First-principles data

When NaScTe2 (sodium scandium telluride) (space group R-3m, rhombohedral) is calculated with r2SCAN+rVV10, the enthalpy of formation is -1.41 eV atom⁻¹.
When intermetallic BaPd4Bi12 (space group Im-3, cubic) is calculated with r2SCAN+rVV10, the enthalpy of formation is -0.29 eV atom⁻¹.
When ordered In0.5Al0.5O (space group R-3m, rhombohedral) is calculated with DFT-PBEsol, the enthalpy of formation is -2.21 eV atom⁻¹.
We ran DFT-HSE06 on AgCd2InS4 (space group Pmn21) and found that its enthalpy of formation is -0.67 eV atom⁻¹.
When NiVTe2 (nickel vanadium telluride) (space group P-3m1, trigonal) is calculated with DFT-r2SCAN, the enthalpy of formation is -0.31 eV atom⁻¹.
When In24SnSi23O72 (space group P312, trigonal) is calculated with DFT-r2SCAN, the enthalpy of formation is -2.33 eV atom⁻¹.
We ran DFT-r2SCAN on Ba2PI (space group R-3m, rhombohedral) and found that its enthalpy of formation is -1.71 eV atom⁻¹.
We ran rev-vdW-DF2 on Zr8Mo15O60(SeO4) (space group Cm) and found that its enthalpy of formation is -2.40 eV atom⁻¹.
When Zr2(CN2)N2 (space group P-3m1, trigonal) is calculated with r2SCAN+rVV10, the enthalpy of formation is -1.33 eV atom⁻¹.
We ran DFT-r2SCAN on HoNi4In6 (space group I-42m) and found that its enthalpy of formation is -0.34 eV atom⁻¹.
We ran DFT-r2SCAN on intermetallic PrAgAl (space group Imm2, orthorhombic) and found that its enthalpy of formation is -0.43 eV atom⁻¹.
When Ca2TmCu6Ge6 (calcium thulium copper germanide) (space group Fmmm, orthorhombic) is calculated with DFT-r2SCAN, the enthalpy of formation is -0.45 eV atom⁻¹.
We ran r2SCAN+rVV10 on KNdTe4 (potassium neodymium telluride) (space group P4/nbm, tetragonal) and found that its enthalpy of formation is -1.14 eV atom⁻¹.
We ran DFT-r2SCAN on Nd4TiSn3O14 (neodymium titanium tin oxide) (space group R-3m, rhombohedral) and found that its enthalpy of formation is -2.97 eV atom⁻¹.
When BiScO4 (bismuth scandium oxide) (space group P2/c, monoclinic) is calculated with HSE06+D3, the enthalpy of formation is -2.06 eV atom⁻¹.
We ran DFT-r2SCAN on half-Heusler MgCuSb and found that its enthalpy of formation is -0.34 eV atom⁻¹.